First-principles data

clean amorphous InGaZnO4 surface, surface Ga atom (bonded to 3 O; 1.3 Å below the adsorbate-free surface's top heavy atom) beside reacted AlMe2Cl (split into CH3AlCl (on O) and CH3 (on O)), coverage 0.86 per nm² by r2SCAN ΔSCF on r2SCAN+rVV10 geometries (remark: its lab check passed, but had no case like this; one small patch, and a learned potential made the glass; its calibration, in a metal, may not carry over; other products may be lower) -> core-level Ga 2p3/2 binding energy (from the vacuum level of the adsorbate-free surface, calibrated to one measured line) 1123.43 eV
near-interface Sn_In plus H in an a-HfO2/a-In3GaZn2O8 stack, 1.5 Å into the amorphous In3GaZn2O8 from interface 1 by HISS (remark: one site in one model; a metastable level in HSE06; the same calculation in HSE06 missed its lab check) -> transition level above valence band of amorphous In3GaZn2O8 (+1/0) 2.78 eV
O vacancy near the interface of SiO2 on Si3N4, 0.4 Å into the amorphous Si3N4 from interface 2, at a site bonded to 2 Si by HSE06 hybrid DFT (remark: one site in one model) -> net spin moment (charge state +1) 1 μB, shortest distance across the vacancy, Si-Si (charge state +1) 3.43 Å, largest Hirshfeld spin of one atom, on Si (charge state +1) 0.35 μB
diamond cubic elemental silicon, substitutional Ag impurity complexed with the H interstitial (Ag_Si–H_i), net spin 1 μB at charge +1 and 2 μB at charge 0 by HSE06 hybrid DFT (remark: the spin is unsure; such energies were too low in their lab check) -> vertical emission energy if radiative (electron capture at charge +1) 0.83 eV, vertical photoionization energy (electron release from charge 0) 1.05 eV, vertical emission energy if radiative (hole capture at charge 0) 0.09 eV, vertical photoionization energy (hole release from charge +1) 0.31 eV
(10-14) NiCl2, ligand transfer Cl* + HCOOH → HCOO* + HCl, which hands HCOO to a top Ni atom (originally bonded to 5 Cl), 1.44 nm² cell by transition-state theory on HSE06-D3(BJ)//r2SCAN+rVV10 (remark: r2SCAN+rVV10 missed its lab check on barriers; a lower path may exist; the products lie above the transition state) -> log10 of the rate of crossing the barrier in s⁻¹ (from the gas at 1 Torr, per free site, 150 °C) -2.4, log10 of the rate of crossing the barrier in s⁻¹ (from the gas at 1 Torr, per free site, 250 °C) -1.7, log10 of the rate of crossing the barrier in s⁻¹ (from the gas at 1 Torr, per free site, 350 °C) -1.3, log10 of the rate constant of crossing the barrier in s⁻¹ (from the adsorbed state, 150 °C) -0.4, log10 of the rate constant of crossing the barrier in s⁻¹ (from the adsorbed state, 250 °C) 2.1, log10 of the rate constant of crossing the barrier in s⁻¹ (from the adsorbed state, 350 °C) 3.8
ordinary bond between two Ge atoms close to where nitrided GeO2 meets the (001) face of germanium, 1.1 Å into the Ge from interface 2, total charge 0, reaction: among the atoms of Ge-Ge + HF, a step that breaks Ge-Ge and F-H and forms Ge-H, Ge-H and Ge-F by r2SCAN+rVV10 (remark: one path at one site in one model; not checked against measurements) -> reaction energy (final less initial state) 0.55 eV
gas-phase reaction ZnHF → Zn + HF by transition-state theory on ωB97M-V//PBE0-D3(BJ) (remark: not checked against measurements) -> log10 of the high-pressure rate constant in s⁻¹ (200 °C) -17.2, log10 of the high-pressure rate constant in s⁻¹ (300 °C) -11.7, log10 of the high-pressure rate constant in s⁻¹ (400 °C) -7.8
aqueous reaction [BF(OH)2-OH]⁻ + HF (B-O bond cleavage), 3 further explicit waters, etchant at 1 mol/L, dissociative path by ωB97M-V/C-PCM//B3LYP-D4 (remark: this method missed its lab check) -> Gibbs energy of the reactant complex relative to the separated reactants (25 °C) -11.0 kJ/mol, Gibbs energy of the first transition state relative to the separated reactants (B-O breaks, 25 °C) 15.2 kJ/mol, Gibbs energy of the intermediate relative to the separated reactants (with the bond broken and nothing in its place, 25 °C) -18.6 kJ/mol, Gibbs energy of the second transition state relative to the separated reactants (B-F forms, 25 °C) 13.0 kJ/mol, Gibbs energy of the product complex relative to the separated reactants (25 °C) -33.3 kJ/mol
3C-carborundum (space group F-43m, #216), Na incorporated on the Si sublattice (Na_Si) by r2SCAN meta-GGA -> Bader charge of the Na atom (defect charge 0) 0.77 e, Bader charge of the Na atom (defect charge -1) 0.78 e, Bader charge of the Na atom (defect charge -2) 0.77 e
zinc-blende gallium monoarsenide (space group F-43m, #216), O incorporated on the As sublattice complexed with a Ga monovacancy (O_As–V_Ga), charge 0, spin 1, about Cs symmetry, nucleus: As with 3 Ga at 2.44 to 2.46 Å, with the most spin, mean of 2 alike by HSE06 hybrid DFT -> quadrupole coupling eQVzz/h of ⁷⁵As 75.1 MHz, field-gradient asymmetry η 0.28, net spin on the atom (in its Voronoi cell) 0.415 electrons, net s spin on the atom (in its PAW sphere) 0.022 electrons, net p spin on the atom (in its PAW sphere) 0.206 electrons
wurtzite Al0.75Sc0.25N with 6.25% Mg on the cation sublattice compensated by V_N on 2.08% of N sites, stress-free, one quasi-random Al33Sc12Mg3N47 cell by DFT (PBEsol) (remark: the same calculation in HSE06 missed its lab check) -> calculated band gap (counting any defect levels) 1.39 eV
adsorbate-free Ru(0001) surface, ordered monolayer of the carboxylic acid C13H23F3O2 (R-COOH → RCOO* + ½ H2, R = 12,12,12-trifluorododecyl), 4.54 molecules per nm², 2 per cell by optB88-vdW on rev-vdW-DF2 geometries (remark: not checked against measurements) -> reaction energy per molecule (from the uncoated surface and the gas, negative if favourable) -2.87 eV
unsupported (110) nanosheet comprising 8 cationic layers of t-HfO2 (P42/nmc), indexed on a 3.6 × 3.6 × 5.2 Å cell, bare by r2SCAN+rVV10 (remark: not checked against measurements; it may have no barrier to the lower form; only metastable) -> surface stress along the cell's 5.04 Å edge (positive if tensile) 3.86 N/m, surface stress perpendicular to the cell's 5.04 Å edge (positive if tensile) 7.29 N/m, magnitude of the shear surface stress along the cell's 5.04 Å edge 0.02 N/m
Ir (space group Fm-3m), free-standing 0.77 nm thick (100) film, 4 atomic layers, 300 K, current along [001] by PBEsol on rescaled r2SCAN geometries (remark: not checked against measurements) -> ballistic conductance per width 22.2 G₀/nm, ballistic conductance per cross-sectional area 2.24 ×10¹⁵ S/m², ratio to the bulk's ballistic conductance per area 1.09, ratio to the bulk's conductivity (at the same constant relaxation time) 0.760
amorphous In-Ga-Zn oxide (In:Ga:Zn = 2:1:1), O atom (bonded to 1 In, 2 Ga and 1 Zn at 1.88 to 2.28 Å), defect-free, quenched sample 3 by HSE06 on r2SCAN geometries (remark: such values missed their lab check; a learned potential made the glass) -> quadrupole coupling C_Q of ¹⁷O 2.91 MHz
Si dangling bond (backed by three O) with added SH near the interface of SiO2 on Si(001), 3.1 Å into the amorphous SiO2 from interface 1 by HSE06 hybrid DFT (remark: one site in one model) -> net spin moment (charge state 0) 0.00 μB
monoclinic zirconium(IV) oxide, Sn incorporated on the Zr sublattice (Sn_Zr), neutral, 1e20 defects/cm³, averaged over directions by PBEsol (partly with r2SCAN force constants) + T-matrix and Boltzmann transport (remark: the same calculation in r2SCAN missed its lab check; the host's anharmonic force constants fit less well than usual) -> reduction of the lattice thermal conductivity at 300 K 5.8 %, added thermal resistivity at 300 K 5.7 m K/kW
amorphous HfO2/monolayer WS2 stack, O dangling bond (backed by three Hf) (charge -1; 2.0 Å into the amorphous HfO2 from the interface; nearest its centre are O at 0.0 Å, Hf at 2.2 Å and Hf at 2.2 Å) in a stack by PBEsol on HSE06+D3(BJ) geometries (remark: atoms' shifts narrowly missed their lab check; one small model of the interface) -> initial-state S 2p binding-energy shift caused by the defect (one atom 3.8 Å from the defect's centre) -0.23 eV
molybdenum (space group Im-3m, #229), Rh diffusion by exchange with a vacancy, on Mo's site, paired with a vacancy of Mo by r2SCAN meta-GGA -> Bader charge of Rh (at the transition state) -1.01 e, magnetic moment of Rh (at the transition state) 0.0 μB, relaxation volume (at the transition state) -8.1 Å³, shortest Rh-Mo distance (at the transition state) 2.65 Å
first intermediate in the aqueous cleavage of the Si-O bond of SiF3-OAs(OH)2 (a cluster model of arsenic-doped oxide) by HF2⁻, 3 further explicit waters, etchant at 1 mol/L, associative path; at this point: adduct by B3LYP-D4/C-PCM -> Si-O distance (bond to the leaving group) 1.634 Å
half-Heusler MgAuSn (space group F-43m), r2SCAN structure by r2SCAN + SOC + Boltzmann transport with a constant mean free path (remark: not checked against measurements) -> transverse orbital magnetoresistance Δρ/ρ (averaged over three axes, with field times mean free path at 100 T nm) 0.63 %, transverse orbital magnetoresistance Δρ/ρ (averaged over three axes, with field times mean free path at 1000 T nm) 22 %, longitudinal orbital magnetoresistance Δρ/ρ (averaged over three axes, with field times mean free path at 100 T nm) 0.67 %, longitudinal orbital magnetoresistance Δρ/ρ (averaged over three axes, with field times mean free path at 1000 T nm) 17 %
tetraboron carbide (space group Cm, #8), N incorporated on the C sublattice (N_C), on the 2a site with 4 B neighbours at a mean 1.56 Å by r2SCAN with HSE06 band edges (remark: the host's gap may be too narrow; this method missed its lab check) -> transition level above valence band (+1/-1) 2.70 eV, transition level below conduction band (+1/-1) 1.09 eV
a-TiO2 slab with 4.1 surface OH per nm², reaction O-H* + HfCp(OMe)3 → O-Hf(OMe)3* + CpH (HfCp(OMe)3 = (cyclopentadienyl)trimethoxohafnium), 1.46 nm² cell, gas at 10 Pa by transition-state theory on rev-vdW-DF2//r2SCAN+rVV10 (remark: this method missed its lab check on sticking probabilities; a higher saddle may lie on the way; one patch of a glass that a learned potential made; with estimated vibrations) -> log10 of the net rate per site in s⁻¹, ignoring competing reactions (150 °C) 3.5, log10 of the net rate per site in s⁻¹, ignoring competing reactions (250 °C) 2.3, log10 of the net rate per site in s⁻¹, ignoring competing reactions (350 °C) 0.8, log10 of the net rate per site in s⁻¹, ignoring competing reactions (450 °C) -0.3
an O vacancy holding one H in amorphous Ga-Zn oxide (Ga:Zn = 1:5), charge +1, with H bonded to Ga at 1.74 Å, Ga at 1.74 Å, and 2.64 Å from the nearest O by r2SCAN meta-GGA (remark: a learned potential made the glass; this method's wavenumbers just missed their lab check) -> highest harmonic wavenumber of H 1492 cm-1, Bader charge of H -0.49 e
amorphous In-Ga-Zn oxide (In:Ga:Zn = 2:1:2), O atom (bonded to 2 In and 2 Zn; 3.00 Å from the defect) at an O vacancy (charge 0; the missing O was bonded to 3 In and 1 Ga; nearest metals Ga at 1.6 Å, In at 1.9 Å, In at 2.4 Å, In at 2.4 Å and Ga at 3.5 Å) by LAK on r2SCAN geometries (remark: such values missed their lab check; a learned potential made the glass) -> quadrupole coupling C_Q of ¹⁷O -1.71 MHz
zinc-blende BP (space group F-43m), Ta on B's site, neutral, 2 unpaired electrons by HSE06 (partly with r2SCAN force constants) + T-matrix (remark: not checked against measurements; leaves out scattering by the defect's spin or reorientation; from a small supercell, whose images affect the defect strongly) -> resonant phonon-scattering frequency 2.4 THz
Te(iPr)2 adsorbed on bare Cu(111), coverage 0.67 per nm², intact by r2SCAN+rVV10 (remark: this method missed its lab check) -> adsorption energy (negative if bound) -1.76 eV
Si3H8* → SiH3SiHSiH3* + H* on O-precovered, Si-terminated tetragonal MoSi2(112) (12.1 O/nm²), 1.24 nm² cell by r2SCAN+rVV10//rev-vdW-DF2 (remark: the same calculation in rev-vdW-DF2 missed its lab check on clean surfaces' barriers; the layer has a lower arrangement that the search missed; the surface itself rearranges; may include a further rebuilding of the surface) -> energy of the transition state relative to the gas-phase reactant 0.41 eV
dried a-SiO2 substrate with strained Si exposed at the surface and free OH at 1.4 groups/nm², reaction [C6H5N]H* + MoO2Cl2 → [C6H5N]MoO2Cl* + HCl at a full inhibitor layer of aniline (bound by aniline → C6H6N* + H*; 1.4 per nm²), 1.45 nm² cell by optB88-vdW//r2SCAN+rVV10 (remark: not checked against measurements; one patch of a glass that a learned potential made; the slab has a lower form) -> transition-state energy (relative to the separated reactants) 0.39 eV, activation barrier (from the adsorbed state) 1.18 eV, reaction energy (from the separated reactants to the adsorbed products) -0.11 eV, reaction energy (from the separated reactants to the separated products) 0.29 eV
ruthenium monosilicide (space group Pm-3m, #221), randomly placed Ru atoms on Si sites, 2.8 per 100 lattice sites, or 6% of the Si sites by DFT (PBEsol) -> typical distance from Si to the nearest Si 2.89 Å, typical distance from Si to the nearest Ru 2.48 Å, typical distance from Ru to the nearest Ru 2.87 Å
gaseous AsO(OH), name: hydroxooxoarsenic by binary-encounter-Bethe (BEB) theory on Hartree-Fock orbitals with an ωB97M-V threshold (remark: not checked against measurements) -> peak total electron-impact ionization cross section 6.22 Å², electron energy at the peak of the ionization cross section 86 eV
gaseous SnCl(NH2)3⁺, doublet, cation of: triamidochlorotin by ωB97X-D3(BJ) -> Hirshfeld charge on the Sn atom 0.78 e, Hirshfeld charge on the Cl atom -0.10 e, least positive Hirshfeld charge on one amido ligand -0.03 e, most positive Hirshfeld charge on one amido ligand 0.38 e, Hirshfeld spin population on the Sn atom 0.03, Hirshfeld spin population on the Cl atom 0.02